Calculated properties

Cu [Fm-3m], pair of substitutional Ru and S atoms on the Cu sublattice, cell with 108 lattice sites, actual separation 2.30 Å, nominal site separation 2.53 Å, 4 mutual host neighbours by r2SCAN meta-GGA (remark: this method missed its lab check on indium's pairs in Cu and Ag) → binding energy (positive if they attract) 0.193 eV
wz-AlN with a cation-site In concentration of 41.7%, 0 GPa, Al28In20N48 quasirandom supercell, single configuration by r2SCAN meta-GGA (remark: the same calculation in r2SCAN+rVV10 missed its lab check) → optical permittivity perpendicular to c 5.23, optical permittivity along c 5.47
AlMe2Cl adsorbed on Mo(110), with half a layer of O in threefold hollows (2×1), not dissociated, surface concentration 0.89E14 cm-2 by rev-vdW-DF2 (remark: not checked against measurements; at best metastable, as a reacted form is lower in r2SCAN+rVV10) → adsorption energy (against half a free [AlMe2Cl]2 molecule) -1.22 eV
NH2 adsorbate on hydroxylated rutile SnO2(110) with surface densities of 4.7 nm⁻² terminal OH and 4.7 nm⁻² bridging OH, not dissociated, surface concentration 0.78E14 cm-2 by r²SCAN+rVV10 (remark: at best metastable, as a reacted form is lower in r2SCAN+rVV10) → shortest hydrogen bond (O-H···N, from the surface's H to the acceptor) 1.78 Å, largest change in N-H bond length on adsorption -0.004 Å
the asymmetric 40.5° grain boundary (5 -14 3)/(-5 -13 6) (Σ23) in CsCl-type IrAl by PBEsol with spin–orbit coupling + Landauer transport (remark: the same calculation in r2SCAN missed its lab check on pure metals' clean boundaries; a form of nearly equal energy has another resistance; may not be converged) → specific resistance 8.01 fΩ m², mean electron reflection probability 71.2 %, Landauer conductance per area 0.08884 ×10¹⁵ S/m²
amorphous In-Ga-Zn oxide (In:Ga:Zn = 1:3:6), Zn atom (bonded to 4 O; 3.15 Å from the defect) at an O vacancy holding one H (charge -1; as H on metal; the missing O was bonded to 1 In and 2 Zn; nearest metals Zn at 1.8 Å, In at 2.1 Å, Zn at 2.8 Å, Zn at 2.8 Å and Zn at 3.0 Å) by r2SCAN meta-GGA (remark: such values missed their lab check; a learned potential made the glass; it may ionize in a larger cell; metals trap two of the electrons, and in HSE06 such forms are almost never as stable as charge +1) → quadrupole coupling C_Q of ⁶⁷Zn 22.2 MHz, field-gradient asymmetry η 0.65
Sr2N [R-3m], r2SCAN-relaxed structure by HSE06 + Boltzmann transport with a constant mean free path (remark: the same calculation in r2SCAN missed its lab check; without dispersion, so weakly bound layers or chains may lie too far apart; so anisotropic that a polycrystal's value can lie far from the mean) → apparent carrier density from the size of the mean Hall coefficient at 295 K 1.60 ×10²² cm⁻³, Hall mobility at 295 K per nm of mean free path 1.04 cm²/(V s)
a-TiO2 with a surface OH coverage of 4.1 per nm², reaction O-H* + hexyne → O-(hexyne·H)* (hexyne = 3-hexyne), 1.46 nm² surface unit cell, gas-phase pressure of 10 Pa by transition-state theory on optB88-vdW//r²SCAN+rVV10 (remark: r2SCAN+rVV10 missed its lab check on sticking probabilities; one patch of a glass that a learned potential made; the saddle may be that of another motion) → Arrhenius activation energy of the reaction from the adsorbed state (250 °C) 0.88 eV, log10 of the rate constant of the reaction from the adsorbed state in s⁻¹ (250 °C) 3.1, log10 of the reverse rate constant in s⁻¹ (250 °C) 3.4, log10 of the forward rate per site in s⁻¹, ignoring the reverse reaction (250 °C) -0.1